[LAK on r²SCAN geometries] amorphous indium gallium oxide with an atomic In:Ga ratio of 1:5, O atom (bonded to 3 Ga; 3.81 Å from the defect) at interstitial H (charge -1; as a hydroxyl; nearest metals Ga at 2.4 Å, Ga at 2.5 Å, Ga at 2.5 Å, Ga at 2.7 Å and Ga at 2.8 Å) (remark: such values missed their lab check; a learned potential made the glass; metals trap two of the electrons, and in HSE06 such forms are almost never as stable as charge +1): quadrupole coupling C_Q of ¹⁷O = 4.33 MHz
[HSE06 on r²SCAN geometries] amorphous indium gallium oxide with an atomic In:Ga ratio of 2:1, Ga atom (bonded to 5 O; 2.82 Å from the defect) at interstitial H (charge -1; as a hydroxyl; nearest metals Ga at 2.5 Å, In at 2.6 Å, In at 2.7 Å, Ga at 2.8 Å and In at 3.5 Å) (remark: such values missed their lab check; a learned potential made the glass; it may ionize in a larger cell; metals trap two of the electrons, and in HSE06 such forms are almost never as stable as charge +1; the sign means little, as η is near 1): quadrupole coupling C_Q of ⁷¹Ga = 14.5 MHz
[harmonic transition-state theory on RPBE//rev-vdW-DF2] surface reaction AlH2* + NiCl2* ⟶ AlH2Cl* + NiCl* on the Al-terminated NiAl(100) slab (remark: a lower minimum than the products' lies just after the saddle): log10 of the backward rate constant in s⁻¹ (300 °C, per site at unit coverages) = 6.4
[rev-vdW-DF2] a 2-atom Pd cluster on monolayer 1T-SnS2, lowest form found, unreacted with the surface (remark: the same calculation in r2SCAN+rVV10 missed its lab check; rests on an intact structure that is metastable against reacting with the surface; the flat form isn't level): binding energy per atom against isolated adatoms (positive if bound) = -0.29 eV, energy to detach one atom as an isolated adatom = -0.57 eV, energy per atom relative to the bulk metal = 0.90 eV, binding energy per atom against free atoms (positive if bound) = 3.13 eV
[PBEsol on rescaled RPBE geometries] Co (space group P63/mmc), P migration by the interstitial mechanism, ferromagnetic (remark: not checked against measurements): migration barrier for diffusion within the (001) plane (without zero-point energy) = 0.35 eV, migration barrier for diffusion within the (001) plane (with zero-point energy from RPBE) = 0.33 eV
[r2SCAN] amorphous In-Zn oxide (In:Zn = 1:2), Zn atom (neighbours O at 2.00, 2.02 and 2.06 Å; H at 1.61 Å; nearest metal Zn at 3.07 Å; 1.61 Å from the defect) at an O vacancy with one H 2.4 Å away (charge -1; as H on metal; the missing O was bonded to 2 In and 2 Zn; the metals nearest to the vacant site are In at 1.8 Å, Zn at 2.2 Å, In at 2.4 Å, Zn at 2.4 Å and Zn at 3.5 Å) (remark: such values missed their lab check; a learned potential made the glass; it may ionize in a larger cell; metals trap two of the electrons, and in HSE06 such forms are almost never as stable as charge +1; the sign means little, as η is near 1): quadrupole coupling C_Q of ⁶⁷Zn = 18.3 MHz, field-gradient asymmetry η = 0.91
[harmonic transition-state theory on RPBE//rev-vdW-DF2] reaction Hf(CH3)2Cp2* → Hf(cyclo[CCHCHCHCH])(CH3)2(Cp)* + H* on Hf/N-terminated HfN(100) (remark: the saddle has no imaginary mode on a rigid slab): log10 of the backward rate constant in s⁻¹ (300 °C, per site at unit coverages) = -0.8, log10 of the reaction probability per collision from the gas (300 °C) = -15.5
[r²SCAN+rVV10] polar orthorhombic (Pca21) Hf0.5Zr0.5O2 with Ba on 3.12% of the cation sites and compensating vacancies on 1.56% of the O sites, 0% biaxially strained (111) film, disorder represented by a single Zr16Hf15BaO63 SQS, concerted polarization flip along the tetragonal pathway: mean travel of the anions relative to the cations = 0.522 Å, effective charge of an anion over its travel = -1.97 e
[HSE06 on r²SCAN geometries] amorphous InGaZnO_x (In/Ga/Zn molar ratio 1/1/4), O atom (bonded to 2 In and 2 Zn; 3.03 Å from the defect) at interstitial H (charge -1; as a hydroxyl; nearest metals Zn at 2.4 Å, Ga at 2.6 Å, Zn at 2.6 Å, Ga at 2.7 Å and Zn at 2.8 Å) (remark: such values missed their lab check; a learned potential made the glass; the structure isn't a minimum in HSE06; it may ionize in a larger cell; metals trap two of the electrons, and in HSE06 such forms are almost never as stable as charge +1; includes a lasting rearrangement of the glass): quadrupole coupling C_Q of ¹⁷O = -2.41 MHz
[r2SCAN] SiC (space group F-43m), N on C's site at the Si core of the 30° Shockley partial, Burgers vector 1/6⟨112⟩, line along ⟨110⟩, glide plane (111), core structure: glide set, with its core atoms paired along the line, one defect per 12.3 Å of line: distance from N to its nearest atom (at the core, charge +1) = 1.84 Å, Löwdin charge of N (at the core, charge +1) = -0.87 e, distance of its best site from the core's centre (charge +1) = 2.4 Å, excess Voronoi volume of its best site in the clean core (charge +1) = -3.0 %
[r2SCAN] amorphous gallium zinc oxide with an atomic Ga:Zn ratio of 2:1, O atom (bonded to 2 Ga and 1 Zn; 3.95 Å from the defect) at interstitial H (charge +1; as a hydroxyl; nearest metals Ga at 2.3 Å, Zn at 2.4 Å, Ga at 2.5 Å, Ga at 2.5 Å and Zn at 2.6 Å) (remark: such values missed their lab check; a learned potential made the glass; the sign means little, as η is near 1): quadrupole coupling C_Q of ¹⁷O = -4.84 MHz, field-gradient asymmetry η = 0.98
[r2SCAN] tetragonal (P42/nmc) HfO2 doped with Ca on 3.12% of the cation sites, with compensating vacancies on 1.56% and uncompensated vacancies on 1.56% of the O sites, stress-free, Hf31CaO62 SQS supercell, one configuration (remark: the same calculation in r2SCAN+rVV10 missed its lab check; the tetragonal cell is distorted, and is tetragonal only on average): mean static permittivity (at fixed strain) = 34.5, lowest principal static permittivity (at fixed strain) = 21.9, middle principal static permittivity (at fixed strain) = 37.3, highest principal static permittivity (at fixed strain) = 44.2